Simulation summary

zinc indium gallium oxide Zn4InGaO7 [P63/mmc], (0001) plane strained biaxially by -2.4%
functional: PBE
lattice strain perpendicular to the (0001) planes: 2.021 %

cobalt zirconium nickel silicide CoZr3Ni2Si3 [P3m1], (0001) plane strained biaxially by -2%
functional: PBE
lattice strain perpendicular to the (0001) planes: 2.637 %

ordered In1.5Ga0.5O3 [R3], (0001) plane strained biaxially by +1%
functional: PBE
lattice strain perpendicular to the (0001) planes: -0.901 %

WMoTe4 [P-6m2], -0.5% biaxial strain in the (0001) plane
functional: rev-vdW-DF2
lattice strain perpendicular to the (0001) planes: 0.238 %

indium gallium oxide InGaO3 [R-3], (0001) plane strained biaxially by +1%
functional: PBE
lattice strain perpendicular to the (0001) planes: -0.805 %

ordered W0.5Mo0.5Se2 [P-6m2], (0001) plane strained biaxially by +0.8%
functional: PBE+D3(BJ)
lattice strain perpendicular to the (0001) planes: -0.309 %

ordered YSc0.5In0.5N2 [R3m], (0001) plane strained biaxially by -4.5%
functional: PBE
lattice strain perpendicular to the (0001) planes: 2.370 %

delta-GaSe [P63mc], (0001) plane strained biaxially by +1.2%
functional: PBE+D3(BJ)
lattice strain perpendicular to the (0001) planes: -0.698 %

gallium aluminum nitride Ga2AlN3 [P3m1], (0001) plane strained biaxially by -0.75%
functional: PBEsol
lattice strain perpendicular to the (0001) planes: 0.379 %

Ge2Y2Te5 [P-3m1], (0001) plane strained biaxially by -3%
functional: rev-vdW-DF2
lattice strain perpendicular to the (0001) planes: 2.055 %

hafnium niobium titanium carbide Hf2NbTi2C5 [R3m], (0001) plane strained biaxially by +1.5%
functional: PBE
lattice strain perpendicular to the (0001) planes: -0.816 %

Lu2YSc3O9 [P3m1], -3% biaxial strain in the (0001) plane
functional: r²SCAN
lattice strain perpendicular to the (0001) planes: 3.631 %

HfAuGa intermetallic [P-6m2], (0001) plane strained biaxially by +1.5%
functional: PBE
lattice strain perpendicular to the (0001) planes: -1.339 %

RbAu3Se2 [P-3m1], +3.6% biaxial strain in the (0001) plane
functional: PBEsol
lattice strain perpendicular to the (0001) planes: -5.244 %

ferroelectric LiTaO3 [R3c], +3.6% biaxial strain in the (0001) plane
functional: PBE
lattice strain perpendicular to the (0001) planes: -1.834 %

tantalum niobium nitride TaNb2N3 [P-6m2], (0001) plane strained biaxially by -1.5%
functional: r²SCAN
lattice strain perpendicular to the (0001) planes: 0.545 %

ordered HgS0.6Se0.2Te0.2 [R3m], (0001) plane strained biaxially by -3%
functional: PBEsol
lattice strain perpendicular to the (0001) planes: 2.832 %

high quartz (SiO2), (0001) plane strained biaxially by +1.2%
functional: PBEsol
lattice strain perpendicular to the (0001) planes: -1.452 %

LaAgO2 [P-6m2], -1.5% biaxial strain in the (0001) plane
functional: PBE
lattice strain perpendicular to the (0001) planes: 1.050 %

niobium tungsten sulfide NbWS4 [P-6m2], (0001) plane strained biaxially by -1.6%
functional: rev-vdW-DF2
lattice strain perpendicular to the (0001) planes: 0.468 %

CaCdZnS3 [P3m1], +1% biaxial strain in the (0001) plane
functional: PBE
lattice strain perpendicular to the (0001) planes: -0.757 %

2H-WSe2, (0001) plane strained biaxially by -2.4%
functional: PBE+D3(BJ)
lattice strain perpendicular to the (0001) planes: 0.948 %

TaWS3Se [P3m1], (0001) plane strained biaxially by -0.5%
functional: PBE+D3(BJ)
lattice strain perpendicular to the (0001) planes: 0.110 %

ordered NiGe0.25Si0.75 [R3], (0001) plane strained biaxially by -1.2%
functional: PBE
lattice strain perpendicular to the (0001) planes: 1.360 %